Simulation summary

amorphous phase of InGaZnO4, reaction Zn-O + HCl → Zn-Cl + H-O of one molecule with one Zn-O bond, for one 1.95 Å bond taken as typical, with O (coordinated to 2 Zn and 2 In, at 93°, 93° and 127° to the bond) displaced from the attacked Zn (4-fold coordinated by O) | r²SCAN+rVV10 (remark: a learned potential made the glass; other bonds change too; the molecule falls apart with no barrier; the attacked bond doesn't fully break) | ZPE(products) − ZPE(free reactant molecule) − ZPE(empty glass): 0.17 eV
H-terminated Ge(110) (one H per surface Ge atom), etch step (*Ge)(*GeH)2GeH + Br2(g) → (*GeH)2GeHBr + *GeBr (Br2 breaking the Ge-Ge back bond), cell area 1.36 nm² | r²SCAN+rVV10 | vibrational zero-point correction to the product energy with respect to the infinitely separated reactants: 0.03 eV
amorphous SiO2 with 4.1 OH per nm², reaction O-H* + O-Pd(hfac)* → (O)2Pd* + Hhfac (later ligand exchange; following O-H* + Pd(hfac)2 → O-Pd(hfac)* + Hhfac; the grafted Pd is bonded to one O and one OH of the surface), 1.45 nm² cell | r²SCAN+rVV10 (remark: may be largely strain; one patch of a glass that a learned potential made) | ZPE correction to the reaction energy, to the separated products: -0.04 eV
MgF2(110) surface, ligand transfer F* + BCl3 → Cl* + BFCl2, which hands Cl to a top Mg atom (originally bonded to 5 F; already with 1 Cl in place of as many F), 1.58 nm² supercell | r²SCAN+rVV10 (remark: the product has a lower form) | zero-point vibrational energy correction to the overall reaction energy, separated reactants to separated products: 0.02 eV
F-terminated Si(110) (one F per surface Si atom), etch step (*Si)(*SiF)SiF2 + F2(g) → (*SiF)SiF3 + *SiF (F2 breaking the Si-Si back bond; once the site has reacted with 1 F2), cell area 1.25 nm² | r²SCAN+rVV10 | vibrational zero-point correction to the product energy with respect to the infinitely separated reactants: 0.07 eV
(100)-oriented Si0.5Ge0.5 with a 2×1 surface whose dimer atoms each carry one H, etch step (*Ge)(*Si)(*SiH)GeH + Cl2(g) → (*Ge)(*SiH)GeHCl + *SiCl (Cl2 breaking the Ge-Si back bond), initial d(Ge–H) = 1.54 Å, d(Ge–Si) = 2.40 and 2.46 Å, d(Ge–Ge) = 2.44 Å at the reacting Ge, cleaved bond 2.40 Å, cell area 1.22 nm² | r²SCAN+rVV10 (remark: one random arrangement of the alloy) | vibrational zero-point correction to the product energy with respect to the infinitely separated reactants: 0.03 eV
bare GaAs(110), etch step (*As)(*Br)GaBr2 → the surface without it + GaBr3(g) (GaBr3 leaving; once the site has reacted with 3 Br2), 1.35 nm² cell | r²SCAN+rVV10 | ZPE correction to the reaction energy, separated products: -0.02 eV
amorphous SiBCN with 8% H (modelled as Si28B24N54C8H10), reaction B-C + CH3OH → B-OCH3 + H-C of one molecule with one B-C bond, at one 1.42 Å bond picked for a low product, with the attacked B bonded to 1 N and 1 C, and the leaving C to 1 B and 2 Si at angles of 117° and 125° to the bond | r²SCAN+rVV10 (remark: the glass is a bond-switching model; this glass's gap and easiest reactions may be those of defects; the molecule splits at another bond first; the attacked bond doesn't fully break) | ZPE(products) − ZPE(free reactant molecule) − ZPE(empty glass): 0.08 eV
NH2/NH-terminated a-Si3N4 (4.3 NH2 nm⁻², 4.3 NH nm⁻²), etch step (*N)Si(OH)3 + H2O(g) + H2O(g) → *NH + H2O(g) + Si(OH)4(g) (H2O breaking the last Si-N back bond, with a second H2O as the proton's relay; once the site has reacted with 2 H2O), Si site with initial Si-O bond lengths of 1.63, 1.64 and 1.64 Å and Si-N of 1.71 Å, cleavage of the 1.71 Å bond, 1.16 nm² surface cell | r²SCAN+rVV10 (remark: its edge-sharing tetrahedra may be unusually reactive; one patch of a glass that a learned potential made; one site of one small amorphous model; the surface is metastable, as it has a lower form) | zero-point contribution to ΔE_rxn from separated reactants to separated products: 0.02 eV